First-principles data

GeAs2Te4 in #166, two-dimensional crystal, 2 layers thick by r2SCAN+rVV10 => ionization potential 4.81 eV
thallium gallium diselenide (TlGaSe2) in #140, (100) surface, 8.0 Å slab by WC (remark: doubtful: it includes the strain energy of another functional's geometry) => specific surface energy 0.23 J m-2
Zr5Pb3Se in #193, neutral selenium-site vacancy, supercell size: 36 atoms by SOGGA => near-Fermi-level density of states (DOS, window half-width ≈ 0.4 eV) 0.553 states/eV per atom
Cr3Pd2, thin film exposing the (110) face, t ≈ 8 Å, outermost Cr atoms replaced with V by optPBE-vdW => near-Fermi-level density of states (DOS, window half-width ≈ 0.2 eV) 0.980 states/eV per atom
ordered Sn0.0625Ge0.5625Si0.375 in #160, neutral germanium-site vacancy (site 7 of 9), supercell size: 48 atoms by r2SCAN meta-GGA => mean outward NN displacement Δr around the defect -0.604 angstrom, maximum host-atom displacement Δr_max 2.253 angstrom
lithium orthotantalate (Li3TaO4) in #12, (010) surface, 6.1 Å slab by HISS+SOC => ionization potential 8.53 eV
Ni6SnTeSe in #107 by HSE06 hybrid DFT (remark: doubtful: it includes the strain energy of another functional's geometry) => E_form -0.24 eV per atom
MnZnGa4O8 in F-43m by MACE-MPA-0 (machine-learned potential) => volume 11.1 Å^3/atom
potassium hexafluoroarsenate (KAsF6) in #12, (010) surface, 11.5 Å slab by HSE06 hybrid DFT => ionization potential 11.30 eV
NaCaP(110) surface in #216, 4.7 Å slab by r2SCAN+D3(BJ) => ionization potential 3.72 eV
RhSbO4(010) surface in #14, 6.9 Å slab by r2SCAN meta-GGA (remark: doubtful: this method may have relaxed the cell to another structure than the given one) => ionization potential 6.67 eV
MnPd6In in #123 by r2SCAN meta-GGA => near-Fermi-level density of states (DOS, window half-width ≈ 0.4 eV) 0.736 states/eV per atom, spin polarization near the Fermi level -8.38 %, maximum local spin moment 4.231 μ_B
Sc4Si3 in #220, neutral interstitial boron atom, supercell size: 28 atoms, chemical potential limit: Si-rich by rev-vdW-DF2 (remark: doubtful: it includes the strain energy of another functional's geometry) => formation enthalpy 0.91 eV
ZnN4H8Cl2 in #12, chlorine-site bromine, site fraction 1/6 by r2SCAN meta-GGA (remark: doubtful: the cell isn't fully relaxed) => substitution energy E_sub 0.34 eV
AuAg15In4 in P4/mmm, Ga substituting for In (site 2 of 2), 1 in 8 by DFT (PBEsol) => near-Fermi-level density of states (DOS, window half-width ≈ 0.4 eV) 0.300 states/eV per atom
Zn2Ga2Al3(100) surface in #12, 17.1 Å slab by r2SCAN meta-GGA => specific surface energy 0.78 J m-2
CaY3Al8 in #160, aluminum-site nickel (site 3 of 4), site fraction 1/32 by PET-OMat-S (machine-learned potential) => substitution energy E_sub -0.11 eV
TiCu2(010) surface in #63, 6.8 Å slab by r2SCAN meta-GGA (remark: doubtful: it includes the strain energy of another functional's geometry) => specific surface energy 1.77 J m-2
Cs2BaSn2S4(010) surface in #12, 6.2 Å slab by r2SCAN meta-GGA => E_vac − E_CBM 2.13 eV
Zr6VSb2 in P31m, Si substituting for Sb, 1 in 6 by r2SCAN meta-GGA => near-Fermi-level density of states (DOS, window half-width ≈ 0.4 eV) 0.817 states/eV per atom
Ru4FeGa5(110) surface in #123, 4.2 Å slab by DFT (PBEsol) => work function Φ 4.72 eV
niobium tetratelluride (NbTe4) in #124 by r2SCAN meta-GGA => calculated VBM–CBM gap 0.00 eV; vs observed: band gap = 0 eV (metallic, no gap)
MnNi3Ga2(10-10) surface in #164, 10.5 Å slab by vdW-DF2 => work function Φ 4.98 eV
RbAlC2O6 in #148, aluminum-site cadmium, site fraction 1/4 by r2SCAN+rVV10 => net spin magnetisation per cell 1 μ_B, maximum local spin moment 0.062 μ_B